First-principles data

At the r²SCAN+rVV10 level, NiSe6Br2 (space group P-1) shows an E_form of -0.2 eV/atom.
At the HSE06 level, RuCuO₃ (space group Pmmm, no. 47) shows an E_form of -0.6 eV/atom.
At the LDA level, V₄AuSiC₂ (space group P6̄m2, no. 187) shows an E_form of -0.5 eV/atom.
At the WC level, Sr₄SnTe₅ (space group R3̄m, no. 166) (remark: doubtful: it includes the strain energy of another functional's geometry) shows an E_form of -1.4 eV/atom.
At the PBEsol level, ZrPtPdZn (space group Imm2, no. 44) shows an E_form of -0.8 eV/atom.
At the PET-OMAD-S+D3(BJ) (machine-learned potential) level, Ba₆SSe₃Te₂ (space group C2/m, no. 12) shows an E_form of -2.0 eV/atom.
According to LDA, PdZn₂ (space group Fm3̄m, no. 225) has an E_form of -0.2 eV/atom.
At the PBEsol level, CSi₂ (space group C2/m, no. 12) shows an E_form of 0.2 eV/atom.
According to r²SCAN, Sc₃PTe₂ (space group I4/mmm, no. 139) has an E_form of -1.5 eV/atom.
At the PET-OMat-S (machine-learned potential) level, Ga₅PAs₂Sb₂ (space group Imm2, no. 44) shows an E_form of -0.2 eV/atom.
According to PBEsol+D3, matlockite-type BiOI has an E_form of -1.4 eV/atom.
At the RPA@r²SCAN level, TaVCrRu (space group P4mm, no. 99) shows an E_form of -0.3 eV/atom.